Calculated properties

- monoclinic RhMn2NiSe8 in C2/m, No. 12: DFT (PBEsol) (remark: not the ground state; doubtful: it includes the strain energy of another functional's geometry) mixing enthalpy with respect to P-3m1 RhNi3Se8 and P-3m1 RhMn3Se8 17.79 meV/atom